Simulation summary

Crystal; Symmetry; Case; Functional; Theoretical bandgap [eV]
AsOsP; No. 31; under 2 GPa pressure; DFT (PBE); 0.74
AsCd2O6Sc; No. 123; -; PW91; 0.00
CdCs2FeGe6N6; No. 225; -; hybrid DFT (HSE06); 2.78
ScGaO3; R3c; on the lattice of ScAlO3; hybrid DFT (HSE06); 6.31